Q: What does PBEsol give for HfTiO4 (Pmc21)?
A: The lowest Γ-point phonon frequency excluding acoustic modes (imaginary reported as negative) is 29.49 1/cm, the directionally averaged lattice thermal conductivity κ_L at room temperature is 3.047 W/mK and the directionally averaged lattice thermal conductivity at room temperature without isotope scattering is 3.050 W/mK.